DFT results

the NdMgAsO(103) surface (space group P4/nmm) was studied in r²SCAN+rVV10 (remark: may be polar), where its surface energy equals 1.1 J m-2.

Within r2SCAN, the Zr₂Fe₃Si(101̄0) surface (space group P6₃/mmc) is found to have a surface energy of 2.4 J m-2.

Within r2SCAN, the GdZnGa(0001) surface (space group P6₃/mmc) is found to have a surface energy of 1.2 J m-2.

Within r2SCAN, the ScAlCO(213̄0) surface (space group P6₃mc) is found to have a surface energy of 2.0 J m-2.

Within r²SCAN+rVV10, the (114) surface of AgCuZnGeTe4 (space group I-4) (remark: may be polar) is found to have a surface energy of 0.5 J m-2.

the CaSc₄O₆(130) surface (space group Cmcm) was studied in r2SCAN, where its surface energy equals 1.1 J m-2.

Within r2SCAN, the chalcopyrite-type CuPN₂(213) surface (remark: may be polar) is found to have a surface energy of 1.6 J m-2.

the Ag₂MgSiSe₃S(001) surface (space group Cm) was studied in r2SCAN, where its surface energy equals 0.3 J m-2.

Within r2SCAN, the Ag₃Cu₃P₂S₈(011) surface (space group P1) is found to have a surface energy of 0.2 J m-2.

Within r²SCAN+rVV10, the antimony thiophosphate(010) surface (space group P1̄) is found to have a surface energy of 0.1 J m-2.

Within r2SCAN, the RbCu₂S₃(310) surface (space group C2/m) is found to have a surface energy of 0.1 J m-2.

the Ba₃SrCa₂Mo₂O₁₂(112) surface (space group P4̄m2) was studied in r2SCAN, where its surface energy equals 1.1 J m-2.

Within r2SCAN, the (110) surface of quadruple perovskite SrCu3Fe4O12 (space group Im-3) is found to have a surface energy of 1.0 J m-2.

the pyrite-type palladium diarsenide(201) surface was studied in r²SCAN+rVV10, where its surface energy equals 1.4 J m-2.

Within r2SCAN, the Gd₃Ni₇B₂(101̄3) surface (space group P6₃/mmc) is found to have a surface energy of 1.7 J m-2.

Within r2SCAN, the (210) surface of TiGe (space group Pnma) is found to have a surface energy of 1.1 J m-2.